Computed values

Task: estimate the r²SCAN result for an O atom (bonded to 2 In and 1 Zn; 2.64 Å from the defect) at interstitial H (charge +1; as a hydroxyl; nearest metals Zn at 2.2 Å, Ga at 2.4 Å, In at 2.7 Å, Ga at 2.8 Å and In at 2.9 Å) in non-crystalline InGaZnO4 (remark: such values missed their lab check; a learned potential made the glass).
Answer: C_Q(¹⁷O) 4.17 MHz and η_Q 0.67

Task: estimate the LAK on r2SCAN geometries result for an O atom (bonded to 1 In and 3 Zn; 3.06 Å from the defect) (the lower in coupling of 2 such) at an O vacancy (charge +2; the missing O was bonded to 1 In and 3 Zn; nearest metals In at 2.1 Å, Zn at 2.3 Å, Zn at 2.7 Å, Zn at 3.1 Å and Zn at 3.2 Å) in a-InZnO (In:Zn = 1:3) (remark: such values missed their lab check; a learned potential made the glass).
Answer: C_Q(¹⁷O) -2.16 MHz